DFT results

compound	functional	net magnetic moment μ [μ_B/atom]
zinc-blende ZnPo	DFT-r2SCAN	0.00